Calculated properties

crystal & symmetry & system & functional & result \\
\hline
Ga2NP & R3m & +1.5% biaxial strain in the (0001) plane & DFT-LDA & strain energy Es 4.950 meV/atom; mean in-plane stress σ∥ (positive = tensile) 3.315 GPa \\
AlB4N5 & #82 & +3% biaxial strain in the (001) plane & DFT (r2SCAN) & strain energy Es 23.80 meV/atom; mean in-plane stress σ∥ (positive = tensile) 18.65 GPa \\
CsRbV2N4 & F-43m & -2% uniaxial strain along [110] & AM05 & strain energy Es 2.595 meV/atom; tension-positive uniaxial stress -2.247 GPa \\
InGaZnO4 (IGZO) & #160 & -2% biaxial strain in the (11-20) plane & DFT (PBEsol) & strain energy Es 7.479 meV/atom; mean in-plane stress σ∥ (positive = tensile) -4.624 GPa \\